DFT results

r²SCAN gives orthorhombic TaCo (space group Pnma, orthorhombic) an E_form of -0.14 eV atom⁻¹. r2SCAN+rVV10 predicts that monoclinic Li₃Cr₂PaTe₆ (space group C2/m, monoclinic) has an E_form of -0.84 eV atom⁻¹. r2SCAN+U predicts that orthorhombic RbLiCoO₃ (space group Cmcm, orthorhombic) has an E_form of -1.45 eV atom⁻¹. r2SCAN+U gives trigonal LiBiMnF₆ (space group P3̄1c, trigonal) an E_form of -2.83 eV atom⁻¹.